Task: estimate the PET-OMat-S (machine-learned potential) result for Zr₄SnSe₁₀ (C2/m) (remark: doubtful: it includes the strain energy of another functional's geometry).
Answer: E_f -1.1 eV per atom

Q: What does r²SCAN give for Sc₄GeAsTe₂ (P2/m)?
A: The E_f is -1.4 eV per atom.

Q: What does RPA@r2SCAN give for V₂Al (I4/mmm) (remark: doubtful: it includes the strain energy of another functional's geometry)?
A: The E_f is -0.2 eV per atom.

Q: What does LDA give for Sc₄FeCo (P4/mmm) (remark: doubtful: it includes the strain energy of another functional's geometry)?
A: The E_f is -0.2 eV per atom.

Task: estimate the LDA result for Co₉AuSn₂ (P3̄m1) (remark: doubtful: it includes the strain energy of another functional's geometry).
Answer: E_f 0.2 eV per atom

Task: estimate the HSE06 result for Co₈Mn₃AlGa₄ (Pm3̄m) (remark: doubtful: it includes the strain energy of another functional's geometry).
Answer: E_f -0.1 eV per atom

Q: What does PBEsol give for β-cuprous aluminate?
A: The E_f is -1.9 eV per atom.

Task: estimate the rVV10 result for C38H52N2Se2 (P-1).
Answer: E_f -0.1 eV per atom